Simulation summary

AuPb<sub>3</sub> [I-42m], r2SCAN structure; GGA-PBEsol; areal ballistic conductance for transport normal to the (001) plane: 0.443 ×10¹⁵ S/m²; areal ballistic conductance for transport normal to the (100) plane: 0.319 ×10¹⁵ S/m²; areal ballistic conductance for transport normal to the (110) plane: 0.316 ×10¹⁵ S/m²; areal ballistic conductance for transport normal to the (101) plane: 0.427 ×10¹⁵ S/m²; areal ballistic conductance for transport normal to the (111) plane: 0.413 ×10¹⁵ S/m²
isolated Si⁰–La⁰ atom pair, lowest electronic state found, head-on collision, by centre-of-mass energy; scalar-relativistic LDA (remark: not checked against measurements); classical turning point at 1 eV: 1.829 Å; classical turning point at 3 eV: 1.755 Å; classical turning point at 10 eV: 1.597 Å; classical turning point at 30 eV: 1.385 Å; classical turning point at 100 eV: 1.097 Å; classical turning point at 300 eV: 0.805 Å
Al<sub>2</sub>Cu [I4/mcm], B interstitial migration, at the highest saddle for diffusion in three dimensions, B next to 2 Al and 2 Cu; r²SCAN; lower B vibrational frequency ħω normal to the jump path in a rigid host lattice: 62 meV; ħω of B (stiffer of two modes perpendicular to the path, fixed host): 90 meV
amorphous Ga-Zn oxide (Ga:Zn = 1:5), Zn atom (bonded to 3 O; 2.96 Å from the defect) at interstitial H (charge -1; as a hydroxyl; nearest metals Ga at 2.4 Å, Zn at 2.5 Å, Zn at 2.5 Å, Zn at 2.6 Å and Zn at 3.0 Å); HSE06 on r2SCAN geometries (remark: such values missed their lab check; a learned potential made the glass; it may ionize in a larger cell; metals trap two of the electrons, and in HSE06 such forms are almost never as stable as charge +1; includes a lasting rearrangement of the glass); ⁶⁷Zn quadrupole coupling C_Q (eQV_zz/h): 55.0 MHz
pseudomorphic Zn/Ir(110); rev-vdW-DF2 (remark: the same calculation in r2SCAN+rVV10 missed its lab check on wetting); ΔE<sub>f</sub> (ML 1) per atom vs. unstrained bulk metal, negative for wetting: -1.46 eV; film growth energy per atom for monolayer 2, referenced to the relaxed bulk metal: 0.04 eV; film growth energy per atom for monolayer 3, referenced to the relaxed bulk metal: -0.13 eV; difference in surface energy between the 1 ML-covered and clean substrate, film atoms referenced to the bulk metal: -2.22 J/m2; first-layer binding energy per atom with respect to isolated gas-phase atoms (positive if bound): 2.56 eV; energy per atom to bury the first monolayer beneath the top substrate layer: 1.17 eV
added Y atom in a-InGaZnO<sub>4</sub>, charge +3, mean over cells; r²SCAN (remark: not checked against measurements; a learned potential made the glass); migration energy barrier to a distance of 10 Å, referenced to the lowest site: 3.57 eV
the reaction CH3NH2* → CH3* + NH2* on Si-terminated C54-TiSi2(111); optB88-vdW//rev-vdW-DF2 (remark: the same calculation in rev-vdW-DF2 missed its lab check); activation energy from the adsorbed reactant: 1.79 eV; transition-state energy relative to the gas-phase reactant: 0.92 eV
GaInO<sub>4</sub>Zn [P2/m], Ga self-interstitial, with its cations ordered, in its lowest form at each charge; HSE (remark: the same atoms are lower as another defect; not checked against measurements); E(+1/+3) - E<sub>VBM</sub>: 2.80 eV; d(E<sub>T</sub> − E<sub>V</sub>)/dp, +3/+1 level: 6 meV/GPa; pressure coefficient of the energy separation from the (+3/+1) level up to the CBM: 17 meV/GPa
adatom of copper on the C2/m-phase CuAl(001) surface terminated by both Al and Cu atoms, ideal cut, lowest-energy termination, cell with β = 125°; r2SCAN + transition-state theory with r2SCAN vibrations (remark: this method missed its lab check on pure metals' adatoms); log10 of the surface-defect hopping diffusivity in cm²/s at 300 °C, parallel to [0-10]: -9.1; log10(δD_s / cm³ s⁻¹) at 100 °C along [0-10], stoichiometric crystal: -32.5; log10(δD_s / cm³ s⁻¹) at 300 °C along [0-10], stoichiometric crystal: -24.7; log10(δD_s / cm³ s⁻¹) at 400 °C along [0-10], stoichiometric crystal: -22.5
an isolated pair of neutral Cr and Ba atoms, lowest electronic state found, relative to the separate atoms; scalar-relativistic CCSD(T) (remark: not checked against measurements); interatomic potential at 1.5 Å: 20.08 eV; interatomic potential at 1.6 Å: 13.32 eV; interatomic potential at 2 Å: 2.859 eV; interatomic potential at 2.2 Å: 1.463 eV; interatomic potential at 2.4 Å: 0.842 eV; interatomic potential at 2.6 Å: 0.191 eV
amorphous In-Zn-O with In:Zn = 1:1, O atom (neighbours Zn at 1.95 Å (which has 4 O), In at 2.09 Å (5 O), In at 2.11 Å (5 O); 2.64 Å from the defect) at an O vacancy (charge +1; the missing O was bonded to 2 In and 1 Zn; nearest metals In at 1.9 Å, In at 2.0 Å, Zn at 2.1 Å, Zn at 3.4 Å and Zn at 3.4 Å); r²SCAN (remark: a learned potential made the glass; it may ionize in a larger cell; this form is never the stable one in HSE06); s-channel spin population in the atom's projector augmented-wave sphere: 0.006 electrons; p-orbital spin population in the atom's PAW sphere: 0.032 electrons
reaction Mo(N(CH3)2)4* → Mo(N(CH3)2)3* + N(CH3)2* on Mo(110) precovered with 3.4 N(CH3)2 per nm², 1.75 nm² cell; harmonic transition-state theory on r2SCAN+rVV10//rev-vdW-DF2 (remark: the same calculation in rev-vdW-DF2 missed its lab check on clean surfaces' barriers; may be too fast, as any rise to the separated fragments isn't counted); 200 °C forward rate constant, log10(k/s⁻¹): 9.1; 300 °C forward rate constant, log10(k/s⁻¹): 9.8; 400 °C forward rate constant, log10(k/s⁻¹): 10.2; base-10 logarithm of the reaction probability per incident gas molecule at 300 °C, if not blocked by the layer: -2.9
crystalline CaO [Fm-3m], etch reaction CaO(s) + 2 H(Me2amd)(g) → Ca(Me2amd)2(g) + H2O(g) (Me2amd = N,N'-dimethylacetamidinate); rev-vdW-DF2//r2SCAN+rVV10 (remark: only r2SCAN+rVV10 has a lab check's verdict); net reaction energy per atom removed: 1.93 eV
diamond-cubic Ge, complex formed by H at an interstitial site and substitutional Sn, net spin 0 μB at charge +1 and 1 μB at charge 0, in a metastable form at charge 0; HISS (remark: one charge is never the lowest (negative U); the pair isn't bound at some charges); configuration-coordinate difference ΔQ between the q = +1 and q = 0 equilibrium geometries: 1.39 amu^½ Å; max. atomic displacement, +1/0: 0.09 Å
amorphous phase of In-Ga-Zn-O with 3:1:2 cation stoichiometry, In atom (bonded to 6 O; 2.60 Å from the defect) at interstitial H (charge +1; as a hydroxyl; nearest metals In at 2.6 Å, In at 2.6 Å, In at 2.7 Å, Ga at 2.8 Å and Ga at 2.9 Å); LAK on r2SCAN geometries (remark: such values missed their lab check, which had only other elements; a learned potential made the glass); ¹¹⁵In C_Q: 214 MHz
phosphosilicate glass with one P to eight Si (modelled as Si32P4O74), one H2 molecule, at one cell's bottleneck, in a ring of 9 Si, 2 P and 11 O atoms, centred 1.42 Å from the nearest atom of the undisturbed glass, closest contact H to O 1.98 Å; r2SCAN+rVV10 (remark: not checked against measurements; the glass is a bond-switching model); E<sub>a</sub> for permeation (highest transition state on the easiest route through the glass vs. the free gas): 0.50 eV; percolation barrier for diffusion through the glass, measured from the deepest site: 0.63 eV; ZPE correction to the permeation barrier: 0.11 eV
bare Ru(0001), reaction Si(nPr)Cl3 → SiC3H7Cl* + Cl* + Cl* (in which further bonds part too; Si(nPr)Cl3 = trichloro(propyl)silane), 1.01 nm² cell; RPBE//r2SCAN+rVV10 (remark: r2SCAN+rVV10 missed its lab check on barriers); E<sub>a</sub> from the adsorbed state: 0.63 eV; E<sub>TS</sub> relative to the separated reactants: 1.38 eV
the gas-phase dissociative electron attachment e⁻ + GeH2(iPr) → GeH2⁻ + iPr; ωB97M-V//ωB97X-D3(BJ) (remark: not checked against measurements); thermodynamic threshold energy at 0 K: 0.78 eV
Cu at the Σ7 (321)[-111] symmetric tilt grain boundary in fcc Rh, 1.23 solute atoms per nm²; RPBE (remark: the same calculation in r2SCAN missed its lab check); ΔE<sub>seg</sub> of the lowest-energy segregation site vs. the most stable bulk Rh site (negative = favourable): -0.18 eV
amorphous organosilicate dielectric (SiCOH) averaging 0.67 methyl groups per silicon atom (simulated as Si<sub>27</sub>C<sub>18</sub>O<sub>45</sub>H<sub>54</sub>), reaction Si-CH3 + H2 → Si-H + CH4 of one molecule with one Si-CH3 bond, at one 1.83 Å bond picked as typical, with the attacked Si bonded to 3 O and 1 C, and the leaving C to 3 H and 1 Si at angles of 109°, 110° and 113° to the bond; r2SCAN+rVV10 (remark: the glass is a bond-switching model); zero-point energy correction to the pre-reaction complex energy (relative to the free gas and the empty glass): 0.03 eV; ZPE-corrected minus uncorrected reaction energy (relative to the free gas and the empty glass, by-product released to the gas phase): 0.19 eV
the reaction BN* → B* + N* on Ni/Si-terminated NiSi(111); harmonic transition-state theory on RPBE//rev-vdW-DF2 (remark: a lower minimum than the products' lies just after the saddle; the barrier may be far too high, as the path may not begin at the reactant's lowest pose); log10 k<sub>b</sub> (s⁻¹ per site, unit coverages) at 300 °C: 2.4
gas-phase reaction GaCl2(NHiPr) → GaHCl2 + HN=CMe2; PBE0-D3(BJ); modulus of the imaginary harmonic frequency of the transition structure: 728 cm-1; TS C-H bond distance (cleaving bond): 1.639 Å; TS Ga-N bond distance (cleaving bond): 1.954 Å; Ga···H separation in the TS structure for the nascent bond: 1.694 Å
gaseous FCO, name: fluoroformyl radical; ωB97M-V//ωB97X-D3(BJ); C 2s contribution to the hole orbital after ionisation without geometry relaxation: 28 %; O 2p contribution to the hole orbital after ionisation without geometry relaxation: 28 %; C 2p contribution to the hole orbital after ionisation without geometry relaxation: 24 %; F 2p contribution to the hole orbital after ionisation without geometry relaxation: 14 %; residual weight of the vertically ionized orbital after projecting out the occupied free-atom shells: 5 %; RMS radius of the orbital vacated by vertical ionization: 1.3 Å
bare Si(100), with buckled dimers (p(2×2)), C atom (bonded to 3 F and C) of intact adsorbed CF3COOH, coverage 0.85 per nm²; HSE06 ΔSCF on r2SCAN+rVV10 geometries (remark: at best metastable, as a reacted form is lower; less sure, as electrons probably drifted into a level that the hole pulls down); C 1s core-level binding energy (CLBE, from the surface's pre-adsorption vacuum level, aligned to one measured peak): 296.96 eV
breaking of the germanium-hydrogen bond in Ge(SiH<sub>3</sub>)<sub>2</sub>F-H (a molecular model of SiGe) by the F⁻ ion in water, 3 further explicit waters, etchant at 1 mol/L, associative path; LC-ωPBE-D3(BJ)/SMD//B3LYP-D4 (remark: this method missed its lab check); Gibbs energy change ΔG for forming the prereaction complex from the separated reactants at 25 °C: 30.1 kJ/mol; G(TS1) − ΣG(isolated reactants) at 25 °C (Ge–O bond formation and 2 H transfers): 65.3 kJ/mol; ΔG of the adduct intermediate with respect to the separate reactants at 25 °C: 39.0 kJ/mol; Gibbs energy of the second transition state relative to the separated reactants (Ge-F forms, Ge-H breaks and 2 H transfers, 25 °C): 155.9 kJ/mol; ΔG(separated reactants → product complex) at 25 °C: 12.9 kJ/mol
alpha-cristobalite SiO<sub>2</sub> (101) surface, single silanol coverage 4.9 /nm², reaction O-Hf(NEtMe)3* + MeNH2 → O-Hf(NHMe)(NEtMe)2* + HNEtMe (co-reactant's ligand exchange; following O-H* + Hf(NEtMe)4 → O-Hf(NEtMe)3* + HNEtMe; the grafted Hf is bonded to one O and one OH of the surface), 1.63 nm² cell; HSE06-D3(BJ)//r2SCAN+rVV10 (remark: not checked against measurements; other bonds change too); reaction energy after desorption of the gaseous product, relative to the separated reactants: -1.18 eV; E(adsorbed products) − E(separated reactants), before desorption: -0.70 eV
amorphous phase of In-Ga-Zn-O with 1:1:2 cation stoichiometry, O atom (bonded to 1 Ga and 3 Zn; 3.35 Å from the defect) at an O vacancy holding one H (charge +1; as H on metal; the missing O was bonded to 1 In and 2 Zn; nearest metals Zn at 1.8 Å, In at 2.0 Å, Zn at 2.8 Å, Zn at 2.9 Å and Zn at 3.0 Å); LAK on r2SCAN geometries (remark: such values missed their lab check; a learned potential made the glass); nuclear quadrupole coupling constant C_Q of ¹⁷O: 2.83 MHz
amorphous phase of In-Ga-Zn-O with 1:3:2 cation stoichiometry, Zn atom (bonded to 4 O at 1.85 to 2.05 Å), defect-free, quenched sample 1; LAK on r2SCAN geometries (remark: such values missed their lab check; a learned potential made the glass); ⁶⁷Zn quadrupole coupling C_Q (eQV_zz/h): -27.7 MHz
wurtzite Ga<sub>0.75</sub>Sc<sub>0.25</sub>N with 33.3% Al on the cation sublattice, stress-free, one quasi-random Ga20Al16Sc12N48 cell; r2SCAN+rVV10; V/N<sub>cation</sub>: 23.31 Å3; c/a axial ratio: 1.574; mean u parameter: 0.3867
rutile TiO2 with 1 Al for Ti and 1 Ta for Ti in 8 formula units, lowest arrangement found, (001) film at 0% biaxial strain, space group Cm; r2SCAN+rVV10 (remark: not checked against measurements); Al effective coordination number: 6; largest aluminum shift from the ideal position: 0.01 Å; ⟨Ta–X⟩ bond length: 1.975 Å; minimum bond length around Ta: 1.954 Å; Ta effective coordination number: 6; largest tantalum shift from the ideal position: 0.04 Å
lone Cu atom on a one-layer-thick, defect-free h-BN membrane without a substrate, where it lands, in a periodic sheet of 72 atoms; HSE06+rVV10 on r2SCAN+rVV10 geometries; HOMO level, with the atom-side vacuum level as zero: -4.19 eV; lowest unoccupied molecular orbital (LUMO) energy with respect to the vacuum on the atom's side of the sheet: -2.34 eV
β-Si<sub>3</sub>N<sub>4</sub>(0001) with NH<sub>2</sub> and NH coverages of 6.0 and 6.0 nm⁻², band of the bend of NH bonded to two Si (one mode per cell) at the reacting site after the step N-MoF5* + N2H4 → N-MoF4(NHNH2)* + HF (earlier: MoF6 binds at N-H and loses F as HF; one surface proton had also moved), 1.5 nm² cell; GGA-PBEsol (remark: such values missed their lab check in r2SCAN+rVV10; the product may have lower forms); harmonic frequency: 1127 cm-1